First-principles data

compound, space group, system, theory, result
V2MoRu, P4/mmm, "Ni substituting for Ru, 1 in 8", DFT (r2SCAN), a-axis lattice constant 4.265 Å; length of lattice vector c 3.011 Å; average bond length at the dopant site (8 nearest neighbors) 2.612 Å; atomic volume change ΔΩ/Ω_0 -0.544 %
tetragonal SnNiZr4, P4/mcc, "lead-for-tin substitution (Pb_Sn), 1 out of 4", hybrid DFT (HSE06), electronic density of states near the Fermi level (within about 0.4 eV) 0.799 states/eV per atom